crystal; theory; remark; result
Ta2AlC (0001)/AgGaSe2 (103); r2SCAN+rVV10; this method failed a lab check: work of separation; ideal work of separation 2.83 J/m^2
TeO2 (101)/AgInO2 (01-12); r2SCAN+rVV10; -; "ideal work of separation 0.656 J/m^2; shortest interatomic distance across the interface 2.15 Å; interface dipole potential step ΔV -0.165 eV"
Li (100)/Be (10-11), fit 4; r2SCAN+rVV10; -; "ideal work of separation 1.64 J/m^2; shortest interatomic distance across the interface 2.24 Å; contact potential V_c -2.12 eV"
AgYTe2 (100)/Ca2Si (100); r2SCAN+rVV10; -; "ideal work of separation 0.696 J/m^2; shortest interatomic distance across the interface 2.46 Å; interface dipole potential step ΔV 2.15 eV"
LiPd (10-10)/CsGeI3 (11-20); r2SCAN+rVV10 with HSE06 band edges; this method failed a lab check: a barrier's change between two metals on one substrate; "n-type Schottky barrier height 0.535 eV; p-type Schottky barrier height 0.533 eV"
ScAs (100)/ThCl4 (001), fit 2; r2SCAN+rVV10; -; "shortest interatomic distance across the interface 2.64 Å; interface dipole potential step ΔV -0.174 eV"
Fm-3m LaS(100) on P4/nmm LaCuOSe(102); r2SCAN+rVV10; -; "shortest interatomic distance across the interface 2.45 Å; interface dipole potential step ΔV -0.361 eV"
KNdS2 (10-14)/Ca4P2O (110); r2SCAN+rVV10; -; "ideal work of separation 0.487 J/m^2; shortest interatomic distance across the interface 2.70 Å; interface dipole potential step ΔV 0.555 eV"